First-principles data

Cd2SnO4 (Pbam), (111) surface
functional: r²SCAN
surface energy γ: 1.1 J/m2

CsYHgTe3 (Cmcm), (010) surface
functional: r2SCAN+rVV10
surface energy γ: 0.3 J/m2

Ga4Sb3As (I-42m), (110) surface
functional: r2SCAN+rVV10
surface energy γ: 0.7 J/m2

Sr (Fm-3m), (331) surface
functional: r²SCAN
surface energy γ: 0.4 J/m2